DFT results

Compound	System	Theory	Remark	Minimum internuclear distance at a collision energy of 1 eV [Å]	Minimum internuclear distance at a collision energy of 3 eV [Å]	Minimum internuclear distance at a collision energy of 10 eV [Å]	Minimum internuclear distance at a collision energy of 30 eV [Å]	Minimum internuclear distance at a collision energy of 100 eV [Å]	Minimum internuclear distance at a collision energy of 300 eV [Å]
free pair of neutral vanadium and selenium atoms	lowest electronic state found, head-on collision, by centre-of-mass energy	scalar-relativistic PBE0	not checked against measurements	1.692	1.630	1.488	1.287	1.023	0.784